Ga replacing As near the interface between an Al2O3 overlayer and In0.5Ga0.5As(110), at 5.1 Å into In0.5Ga0.5As off interface 1, the In0.5Ga0.5As (110) upper face bordering Al2O3, with bonds to 2 Ga and 2 In
functional: DFT (r2SCAN)
remark: one site in one model; the same calculation in HSE06 missed its lab check
ε(0/-1) − E_VBM, In0.5Ga0.5As: 0.10 eV